Zr2Ge (I4/mcm), (112) face by DFT-r2SCAN → vacuum work function 3.5 eV
HfReN3 (Cmcm), (011) face by DFT-r2SCAN → vacuum work function 4.9 eV
Hf2PbN (P6_3/mmc), (0001) face by DFT-r2SCAN → vacuum work function 4.6 eV
NbTe2Se2 (C2/c), (001) face by r²SCAN+rVV10 → vacuum work function 4.3 eV
Zr3Ta2Ga3C (P6_3/mcm), (11-22) face by DFT-r2SCAN → vacuum work function 3.8 eV
YMoN2 (Pnma), (103) face by DFT-r2SCAN → vacuum work function 3.8 eV
TiSb2 (Pnnm), (011) face by r²SCAN+rVV10 → vacuum work function 4.5 eV
Ti5Ga2 (Imma), (011) face by DFT-PBEsol → vacuum work function 3.9 eV
Ti2Pd5 (C2/c), (11-3) face by DFT-r2SCAN → vacuum work function 4.5 eV
Ba2Mg2Pd3Ag12 (R-3m), (10-11) face by DFT-r2SCAN → vacuum work function 3.2 eV
MnGaAl2 (I4/mmm), (110) face by DFT-r2SCAN → vacuum work function 4.1 eV
VRu3Ir2 (Cmcm), (021) face by DFT-r2SCAN → vacuum work function 4.9 eV